{"compound": "orthorhombic Bi2Se3", "space_group": "Pnma", "system": "sheet, 2 layers", "method": "HSE06@PBE", "electron affinity [eV]": 4.15}
{"compound": "In2GaAs3", "space_group": "I-4m2", "system": "(100) surface, 6.3 Å film", "method": "optB88-vdW", "electron affinity [eV]": 4.63}